CoGa2 (P4/mmm)
functional: r²SCAN
remark: the magnetic order is undecided
maximum on-site magnetic moment: 0.07 Bohr magnetons
μ0M: 0.02 T
unsigned degree of spin polarisation at EF: 4 %
E(lowest non-FM order) − E(FM): 0.0 meV per magnetic atom

orthorhombic HfCoSi (Pnma)
functional: r²SCAN
maximum on-site magnetic moment: 0.80 Bohr magnetons
μ0M: 0.22 T
unsigned degree of spin polarisation at EF: 16 %
E(lowest non-FM order) − E(FM): 17 meV per magnetic atom